Formula	Symmetry	Case	Method	Remark	Result
MgZnSe2	P-4m2	Ag on Zn's site, an ordered alloy, in the growth that favours it most, with chemical potentials relative to the elements of -0.15 eV for Ag and -1.59 eV for Zn	r²SCAN+rVV10 with HSE06 band edges	not checked against measurements	formation energy with Fermi level at valence band top (charge -1) 1.86 eV; formation energy with Fermi level in mid gap 0.39 eV
ordered PbZr0.5Ti0.5O3	R3m	bismuth dopant on a zirconium site (Bi_Zr), under the most favourable growth conditions for the dopant, Δμ_Bi = -1.58 eV and Δμ_Zr = -9.04 eV relative to the elemental phases	r²SCAN with HSE06 band edges	not checked against measurements	formation energy with Fermi level at valence band top (charge +1) -0.17 eV; formation energy with Fermi level at valence band top (charge -1) 2.54 eV
galena (lead(II) sulfide)	-	tin dopant on a sulfur site (Sn_S), under the most favourable growth conditions for the dopant, Δμ_Sn = 0 eV and Δμ_S = -1.34 eV relative to the elemental phases	r²SCAN+rVV10 with HSE06 band edges	a lower state may be missing; not checked against measurements	formation energy with Fermi level at valence band top (charge -1) 2.36 eV; formation energy with Fermi level at valence band top (charge -2) 2.73 eV; formation energy with Fermi level in mid gap 1.93 eV
cristobalite-like GeSe2	I-42d	Cr on Ge's site, in the growth that favours it most, with chemical potentials relative to the elements of -2.11 eV for Cr and -0.9 eV for Ge	r²SCAN+rVV10 with HSE06 band edges	not checked against measurements	formation energy with Fermi level at valence band top (charge -3) 6.66 eV
zircon (ZrSiO4)	-	potassium dopant on a silicon site (K_Si), chemical potentials referenced to the elemental phases	HSE06	not checked against measurements	formation energy with Fermi level at valence band top (charge -3) 20.91 eV
ordered Ga0.875Al0.125As	F-43m	tungsten dopant on an aluminum site (W_Al), atomically ordered alloy, growth limit most favourable to defect formation, tungsten and aluminum chemical potentials of 0 and -1.09 eV, respectively, measured from the elements	r²SCAN with HSE06 band edges	the defect may not keep this charge in a larger cell; not checked against measurements	formation energy with Fermi level at valence band top (charge -2) 6.20 eV
ordered In0.5Al0.5P	P-4m2	yttrium dopant on an indium site (Y_In), under the most favourable growth conditions for the dopant, Δμ_Y = -3.71 eV and Δμ_In = -0.71 eV relative to the elemental phases	r²SCAN with HSE06 band edges	not checked against measurements	formation energy with Fermi level at valence band top (charge 0) 1.88 eV; formation energy with Fermi level in mid gap 1.88 eV
rock-salt lead(II) selenide	-	lithium dopant on a lead site (Li_Pb), under the most favourable growth conditions for the dopant, Δμ_Li = -2.13 eV and Δμ_Pb = -1.33 eV relative to the elemental phases	r²SCAN+rVV10 with HSE06 band edges	not checked against measurements	formation energy with Fermi level at valence band top (charge -1) 0.28 eV; formation energy with Fermi level in mid gap -0.08 eV
ordered Ga0.5Al0.5Sb	P-4m2	boron dopant on an antimony site (B_Sb), atomically ordered alloy, growth limit most favourable to defect formation, boron and antimony chemical potentials of -0.07 and -0.41 eV, respectively, measured from the elements	r²SCAN+rVV10 with HSE06 band edges + a hydrogenic model with r²SCAN's band mass	not checked against measurements	formation energy with Fermi level at valence band top (charge 0) 2.81 eV; formation energy with Fermi level at valence band top (charge -1) 2.83 eV
MgZn3Se4	P-43m	Na on Mg's site, an ordered alloy, in the growth that favours it most, with chemical potentials relative to the elements of -1.96 eV for Na and -2.9 eV for Mg	r²SCAN with HSE06 band edges	not checked against measurements	formation energy with Fermi level at valence band top (charge -1) 1.93 eV; formation energy with Fermi level in mid gap 0.61 eV
alpha-quartz GeO2	P3121	Au on Ge's site, with the pure elements as reservoirs	HSE06	not checked against measurements	formation energy with Fermi level at valence band top (charge -3) 21.65 eV
alpha-bismuth(III) telluride	-	lanthanum dopant on a bismuth site (La_Bi), under the most favourable growth conditions for the dopant, Δμ_La = -4.02 eV and Δμ_Bi = 0 eV relative to the elemental phases	r²SCAN+rVV10 with HSE06 band edges	not checked against measurements	formation energy with Fermi level at valence band top (charge 0) 0.55 eV; formation energy with Fermi level in mid gap 0.55 eV
Al7BN8	Cm	interstitial argon (Ar_i), ordered alloy, under the most favorable growth conditions for the defect, Δμ_Ar = 0 eV relative to the elemental phase	r²SCAN with HSE06 band edges	a lower state may be missing; the guest may have taken a host atom's site; an unsure finite-size correction; not checked against measurements	formation energy with Fermi level at valence band top (charge +3) 1.95 eV
magnesium aluminum oxide spinel	-	antimony dopant on an aluminum site (Sb_Al), under the most favourable growth conditions for the dopant, Δμ_Sb = -0.42 eV and Δμ_Al = -5.13 eV relative to the elemental phases	r²SCAN with HSE06 band edges	not checked against measurements	formation energy with Fermi level at valence band top (charge +1) -0.56 eV; formation energy with Fermi level at valence band top (charge 0) 3.40 eV; formation energy with Fermi level at valence band top (charge -1) 9.76 eV; formation energy with Fermi level at valence band top (charge -2) 15.86 eV
Zn2SnO4 (zinc orthostannate)	P4122	boron dopant on a tin site (B_Sn), under the most favourable growth conditions for the dopant, Δμ_B = -5 eV and Δμ_Sn = -3.41 eV relative to the elemental phases	r²SCAN with HSE06 band edges	not converged with the cell's size; not checked against measurements	formation energy with Fermi level at valence band top (charge +3) 1.10 eV
ordered Ga0.25Al0.75P	P-43m	platinum dopant on a gallium site (Pt_Ga), atomically ordered alloy, growth limit most favourable to defect formation, platinum and gallium chemical potentials of -1.29 and -0.5 eV, respectively, measured from the elements	r²SCAN with HSE06 band edges	not checked against measurements	formation energy with Fermi level at valence band top (charge +2) 2.08 eV; formation energy with Fermi level at valence band top (charge +1) 2.24 eV; formation energy with Fermi level at valence band top (charge 0) 2.89 eV; formation energy with Fermi level at valence band top (charge -1) 4.26 eV; formation energy with Fermi level at valence band top (charge -2) 6.17 eV; formation energy with Fermi level in mid gap 2.89 eV